Simulation summary

crystal; space group; case; functional; result
β-Si3N4; -; Al substitutional on Si next to Si on the N site, charge +4, Cs symmetry, local vibrational mode: the 2nd highest of 3, mostly of atoms other than the defect's Al, in a phonon gap; DFT (r2SCAN); "normalized kinetic energy distribution (KED) weight in the mode for a neighboring N atom 2.02 Å away from the defect's Al 0.29; fractional contribution to the mode's kinetic energy from the larger contributor of 2 nitrogen atoms 1.98 Å from the defect's aluminum 0.25; fraction of the mode's kinetic energy on a nearby N atom 0.08; fraction of the mode's kinetic energy on an N atom 1.98 Å from the defect's Al (smaller fraction of 2 such atoms) 0.04"
bixbyite In2O3; Ia-3; C on O's site next to Ge on In's site, charge +3, C1 symmetry, local vibrational mode: the 2nd highest of 4, mainly a stretch of O-C; DFT (r2SCAN); "KE(defect C)/KE(mode) 0.66; normalized kinetic energy distribution (KED) weight in the mode for a neighboring O atom 1.29 Å away from the defect's C 0.33; angle of the mode eigenvector to a ⟨111⟩ axis at the defect's carbon atom 3 °"
4H-SiC; P63mc; C on Si's site next to interstitial H, 4H polytype, charge -1, Cs symmetry, local vibrational mode: the 3rd highest of 3, a bend or wag of H across its bond to C; DFT (r2SCAN); "KE(defect H)/KE(mode) 0.92; fractional contribution to the mode kinetic energy from one C neighbor 1.63 Å from the defect's C 0.03; KE(defect C)/KE(mode) 0.02; angle of the mode eigenvector to the crystallographic c axis at the defect's hydrogen atom 20 °"
c-Si; -; substitutional C next to the N interstitial, charge 0, C1 symmetry, local vibrational mode: the 2nd highest of 5; DFT (r2SCAN); "KE(defect N)/KE(mode) 0.74; mode KE fraction on one Si (1.79 Å from defect N) 0.11; mode KE fraction on one Si (1.73 Å from defect N) 0.07; mode KE fraction on one Si (1.78 Å from defect N) 0.06; KE(defect C)/KE(mode) 0.02; angle of the mode eigenvector to a ⟨111⟩ axis at the defect's nitrogen atom 4 °"